Simulation summary

Experimentally, Dy (P63/mmc) has an ordered moment of 10 μB (hcp, for Dy, approximate). Within PBE0, hcp dysprosium in P6₃/mmc (remark: 4f moments left out) is found to have a Dy spin moment of 0.40 Bohr magnetons.